rev-vdW-DF2//r2SCAN+rVV10 gives a full inhibitor layer of aniline (bound by aniline → C6H6N* + ½ H2) on bare W(110) (1.48 nm² cell, 2.7 molecules per nm²) (remark: r2SCAN+rVV10 missed its lab check on layers' densities and losses) a mean reaction energy per molecule of -2.38 eV.

r2SCAN+rVV10 gives trimethylindium adsorbed on a full inhibitor layer of aniline (bound by aniline + OH* → C6H6N* + H2O; 4.2 per nm²) on amorphous HfO2 with 6.7 OH per nm² (1.19 nm² cell) (remark: not checked against measurements; one patch of a glass that a learned potential made) a molecular adsorption energy (negative if bound) of -0.67 eV.

optB88-vdW//r2SCAN+rVV10 gives the reaction HfCl4 → HfCl4* (between the inhibitors) at a full inhibitor layer of phenylphosphonic acid (bound by PhPO3H2 → PC6H6O3* + ½ H2; 4.7 per nm²), less one molecule per cell, on bare Cu(111) (1.48 nm² cell) (remark: not checked against measurements; the inhibitors move aside, over an unknown barrier; the top may be a constrained point on the way into the layer) a transition-state energy (relative to the separated reactants) of -0.34 eV and an activation barrier (from the adsorbed state) of 0.38 eV.

rev-vdW-DF2//r2SCAN+rVV10 predicts that the reaction O-[C3H9Si]* + Ru(EtCp)(NC4H4) → O-Ru(NC4H4)* + [C3H9Si]EtCp (Ru(EtCp)(NC4H4) = (ethylcyclopentadienyl)(pyrrolyl)ruthenium) at a full inhibitor layer of (dimethylamino)trimethylsilane (bound by SiMe3(NMe2) + H* → SiC3H9* + C2H7N; 2.8 per nm²) on a-SiO₂ with an OH site density of 4.1 sites/nm² (1.45 nm² of surface per supercell) (remark: not checked against measurements; from a constrained structure, not a true saddle; one patch of a glass that a learned potential made; the slab has a lower form) has a transition-state energy (relative to the separated reactants) of 4.00 eV and an activation barrier (from the adsorbed state) of 4.54 eV.

r2SCAN+rVV10 gives the reaction [C4H9S]* + LaCp3 → C5H5* + [C4H9S]La(C5H5)2 (LaCp3 = tris(cyclopentadienyl)lanthanum) at a full inhibitor layer of butanethiol (bound by BuSH → C4H9S* + ½ H2; 5.6 per nm²), less one molecule per cell, on pristine TiN(100) (1.78 nm² of surface per supercell) (remark: not checked against measurements; from a constrained structure, not a true saddle; the reference layer relaxed to a lower form; the top may be a constrained point on the way into the layer) a transition-state energy (relative to the separated reactants) of 0.96 eV.

transition-state theory on rev-vdW-DF2//r2SCAN+rVV10 gives the reaction Hf(MeCp)2Me(OMe) → Hf(MeCp)2(OMe)* + Me* (Hf(MeCp)2Me(OMe) = methoxo(methyl)bis(methylcyclopentadienyl)hafnium) on Ru(0001), with a quarter layer of O in hcp hollows (2×2) (1.01 nm² cell, gas at 10 Pa) (remark: this method missed its lab check on sticking probabilities; a lower path may exist; crowded by its periodic images) a Arrhenius activation energy of the reaction from the adsorbed state (250 °C) of 0.13 eV, a log10 of the rate constant of the reaction from the adsorbed state in s⁻¹ (250 °C) of 12.2, a log10 of the reverse rate constant in s⁻¹ (250 °C) of 0.7 and a log10 of the forward rate per site in s⁻¹, ignoring the reverse reaction (250 °C) of 4.1.

optB88-vdW//r2SCAN+rVV10 predicts that the reaction [C2H3O2]* + MoO2(acac)2 → acac* + [C2H3O2]MoO2(acac)* (MoO2(acac)2 = bis(acetylacetonato)dioxomolybdenum) at a full inhibitor layer of acetic acid (bound by AcOH + OH* → C2H3O2* + H2O; 5.4 per nm²) on a-Al₂O₃ with an OH site density of 7.2 sites/nm² (1.11 nm² of surface per supercell) (remark: not checked against measurements; one patch of a glass that a learned potential made; the reference layer relaxed to a lower form; the slab has a lower form) has a reaction energy (from the separated reactants to the adsorbed products) of 0.14 eV.

transition-state theory on rev-vdW-DF2//r2SCAN+rVV10 gives MoCl5 adsorbed on a full inhibitor layer of acetic acid (bound by AcOH + OH* → C2H3O2* + H2O; 4.1 per nm²), less one molecule per cell, on amorphous MoO₃ surface bearing 4.1 OH groups per square nanometer, a model of the native oxide on Mo metal (1.46 nm² of surface per supercell) (remark: not checked against measurements; a structure isn't fully relaxed; one patch of a glass that a learned potential made; the reference layer relaxed to a lower form; with estimated vibrations) a Arrhenius activation energy of molecular desorption (400 °C) of 0.75 eV, a log10 of the rate constant of molecular desorption in s⁻¹ (250 °C) of 10.1, a log10 of the rate constant of molecular desorption in s⁻¹ (400 °C) of 11.7 and a log10 of the rate constant of molecular desorption in s⁻¹ (550 °C) of 12.7.